Simulation summary

DFT-LDA gives a freestanding sheet of rhombohedral Bi₂Te₃ (dibismuth tritelluride) in R3̄m (1 monolayer) a calculated lowest direct bandgap of 1.221 eV. As measured, bulk Bi2Te3 (R-3m) has a smallest direct gap of 0.18 eV.